Calculated properties

r2SCAN+rVV10 predicts that the reaction O-[C6H11]* + MoCl5 → O-MoCl4* + [C6H11]Cl at a full inhibitor layer of 3-hexyne (bound by hexyne + H* → C6H11*; 2.7 per nm²), less one molecule per cell, on amorphous TiO2 surface bearing 4.1 OH groups per nm² (lateral cell area: 1.46 nm²) (remark: an unconfirmed saddle; one patch of a glass that a learned potential made) has a transition-state C–Cl distance (reacting atoms) of 1.71 angstrom, a transition-state Mo–O distance (reacting atoms) of 1.91 angstrom, a transition-state C–O distance (reacting atoms) of 2.09 angstrom and a transition-state Mo–Cl distance (reacting atoms) of 3.48 angstrom.